formula	space group	case	functional	remark	rigid ΔW_sep per Zn atom (doped minus pure crystal) [eV]	ideal cleavage strength (rigid separation) [GPa]	relative change in cohesive strength (peak traction) vs. the pure crystal [%]
copper (Cu)	Fm-3m	brittle cleavage along a (100) sheet of Zn solutes occupying Cu lattice sites, 3.92 Zn per nm² or 1 per 4 primitive cells of the plane, neutral cell, cut between atomic planes 1.79 Å apart	r²SCAN	not checked against measurements	-0.27	22.3	-5.3